Simulation summary

crystal & space group & case & method & result \\
\hline
Co₄P₄SeS₃ & R3 & +2.4% biaxial strain in the (10-10) plane, other dimensions held & MACE-MPA-0+D3(BJ) (machine-learned potential) & E_strained − E_unstrained 18.14 meV atom⁻¹; mean in-plane stress σ∥ (positive = tensile) 8.499 GPa \\
Ti₂Ba₃S₆ & I4/mmm & +1% biaxial strain in the (001) plane & MACE-MPA-0 (machine-learned potential) & E_strained − E_unstrained 1.517 meV atom⁻¹; mean in-plane stress σ∥ (positive = tensile) 0.915 GPa \\
MgHgZnSe3 & P3m1 & -3% biaxial strain in the (11-20) plane & PET-MAD-S 1.6 (machine-learned potential) & E_strained − E_unstrained 11.73 meV atom⁻¹; mean in-plane stress σ∥ (positive = tensile) -2.361 GPa \\
GaBP₂ & P4̄m2 & +0.8% uniaxial strain along [100] & DFT-LDA & E_strained − E_unstrained 0.622 meV atom⁻¹; uniaxial stress σ (positive in tension) 1.662 GPa \\
SrTa2S5O & Cm & +2% uniaxial strain along [001], other dimensions held & GGA-PBEsol & E_strained − E_unstrained 1.290 meV atom⁻¹; uniaxial stress σ (positive in tension) 0.948 GPa \\
rock salt gallium nitride & - & +3% biaxial strain in the (110) plane & PET-OMat-S (machine-learned potential) & E_strained − E_unstrained 24.99 meV atom⁻¹; mean in-plane stress σ∥ (positive = tensile) 13.09 GPa \\
CdZnMg₂Se₄ & Cm & +3% biaxial strain in the (010) plane, other dimensions held & PET-OMAD-S+D3(BJ) (machine-learned potential) & E_strained − E_unstrained 16.32 meV atom⁻¹; mean in-plane stress σ∥ (positive = tensile) 3.300 GPa \\
Ti2RuZn & P4/mmm & +2% uniaxial strain along [001], other dimensions held & PET-OMAD-S (machine-learned potential) & E_strained − E_unstrained 3.441 meV atom⁻¹; uniaxial stress σ (positive in tension) 3.735 GPa \\
CuAg₂AsTe₄ & I4̄ & +2% biaxial strain in the (110) plane, other dimensions held & PET-OMAD-S (machine-learned potential) & E_strained − E_unstrained 7.529 meV atom⁻¹; mean in-plane stress σ∥ (positive = tensile) 1.979 GPa \\
selenium dioxide & Pmc2₁ & +3% uniaxial strain along [010], other dimensions held & r2SCAN+D3(BJ) & E_strained − E_unstrained 1.745 meV atom⁻¹; uniaxial stress σ (positive in tension) 1.243 GPa \\
MoBa₃O₆ & C2/m & -1% biaxial strain in the (010) plane & GGA-PBEsol & E_strained − E_unstrained 1.745 meV atom⁻¹; mean in-plane stress σ∥ (positive = tensile) -1.725 GPa \\
Bi₂OS₂ & P4/nmm & +6.75% shear strain between [001] and [100] & DFT-LDA & E_strained − E_unstrained 5.313 meV atom⁻¹; σ_shear 1.148 GPa \\
beta-gallium(II) sulfide & - & +2% uniaxial strain along [11-20] & optB88-vdW & E_strained − E_unstrained 2.539 meV atom⁻¹; uniaxial stress σ (positive in tension) 1.766 GPa \\
Ga2NAs & P3m1 & -1% biaxial strain in the (0001) plane & PET-MAD-S 1.6 (machine-learned potential) & E_strained − E_unstrained 2.064 meV atom⁻¹; mean in-plane stress σ∥ (positive = tensile) -2.018 GPa \\
α-silver gallium oxide & - & +1.5% uniaxial strain along [1-100] & BEEF-vdW & E_strained − E_unstrained 1.440 meV atom⁻¹; uniaxial stress σ (positive in tension) 2.573 GPa \\
ordered Sn₀.₁₂₅Si₀.₈₇₅ & Cm & +1.6% biaxial strain in the (001) plane, other dimensions held & GFN1-xTB (tight binding) & E_strained − E_unstrained 6.602 meV atom⁻¹; mean in-plane stress σ∥ (positive = tensile) 2.749 GPa \\
SrClBr & R3̄m & +1% biaxial strain in the (11-20) plane & DFT-LDA & E_strained − E_unstrained 0.801 meV atom⁻¹; mean in-plane stress σ∥ (positive = tensile) 0.493 GPa \\
CGe2Si5 & I-42m & +2.25% shear strain between [110] and [001] & PET-OMat-S+D3(BJ) (machine-learned potential) & E_strained − E_unstrained 2.347 meV atom⁻¹; σ_shear 1.883 GPa \\
ordered Si₀.₅Ge₀.₅ & Imm2 & -2.4% biaxial strain in the (001) plane, other dimensions held & GGA-PBEsol & E_strained − E_unstrained 15.44 meV atom⁻¹; mean in-plane stress σ∥ (positive = tensile) -4.818 GPa \\
Li₃NaB₂F₁₀ & C2/m & +0.5% biaxial strain in the (001) plane & r²SCAN & E_strained − E_unstrained 0.144 meV atom⁻¹; mean in-plane stress σ∥ (positive = tensile) 0.430 GPa \\
In2GaAlAs3P & Cm & +2% biaxial strain in the (001) plane, other dimensions held & MACE-MPA-0+D3(BJ) (machine-learned potential) & E_strained − E_unstrained 9.326 meV atom⁻¹; mean in-plane stress σ∥ (positive = tensile) 2.868 GPa \\
ZnMg₂O₃ & I4/mmm & -1.6% uniaxial strain along [001] & GGA-PBEsol & E_strained − E_unstrained 1.922 meV atom⁻¹; uniaxial stress σ (positive in tension) -3.807 GPa \\
Ga₂In₃AsSb₄ & R3m & -0.75% uniaxial strain along [0001] & SOGGA & E_strained − E_unstrained 0.452 meV atom⁻¹; uniaxial stress σ (positive in tension) -0.594 GPa \\
zinc-blende AlP & F-43m & +0.5% biaxial strain in the (110) plane & OFR2 & E_strained − E_unstrained 0.492 meV atom⁻¹; mean in-plane stress σ∥ (positive = tensile) 0.904 GPa \\
LiTaIrAl & F-43m & +1.5% biaxial strain in the (001) plane & PET-MAD-S 1.6 (machine-learned potential) & E_strained − E_unstrained 4.523 meV atom⁻¹; mean in-plane stress σ∥ (positive = tensile) 3.365 GPa \\
Zr5Mo & C2/m & +1.2% biaxial strain in the (001) plane & PET-OMat-S (machine-learned potential) & E_strained − E_unstrained 2.251 meV atom⁻¹; mean in-plane stress σ∥ (positive = tensile) 1.361 GPa \\
SrHgIn2Ge & I4mm & -0.8% biaxial strain in the (110) plane & PET-MAD-S 1.6 (machine-learned potential) & E_strained − E_unstrained 0.746 meV atom⁻¹; mean in-plane stress σ∥ (positive = tensile) -0.564 GPa \\
rock salt hafnium nitride & Fm3̄m & +1.8% shear strain between [110] and [001] & PET-OMAD-S (machine-learned potential) & E_strained − E_unstrained 1.425 meV atom⁻¹; σ_shear 2.191 GPa \\
K₄RbCsTe₂H₂ & I4/mmm & -3% uniaxial strain along [110] & DFT-LDA & E_strained − E_unstrained 3.002 meV atom⁻¹; uniaxial stress σ (positive in tension) -1.059 GPa \\
Pd2CuSn & I4/mmm & -3% biaxial strain in the (010) plane & MACE-MPA-0 (machine-learned potential) & E_strained − E_unstrained 14.42 meV atom⁻¹; mean in-plane stress σ∥ (positive = tensile) -4.513 GPa \\
Mg2CdZnO4 & P-4m2 & +3% biaxial strain in the (001) plane & SCAN & E_strained − E_unstrained 6.219 meV atom⁻¹; mean in-plane stress σ∥ (positive = tensile) 2.110 GPa \\
B20 RuGe & P213 & +1% uniaxial strain along [111] & PET-OMat-S (machine-learned potential) & E_strained − E_unstrained 1.121 meV atom⁻¹; uniaxial stress σ (positive in tension) 2.405 GPa \\